* tantalum (Ta) (space group Im-3m), vacancy-assisted yttrium migration, occupying the Ta lattice site, associated with a missing Ta atom: r2SCAN meta-GGA QTAIM (Bader) net atomic charge of Y at the saddle point 1.24 e, μ(Y) at the transition state 0 μ_B, V_rel (saddle point) 1.0 Å^3, d_min(Y-Ta) at the TS 2.91 Å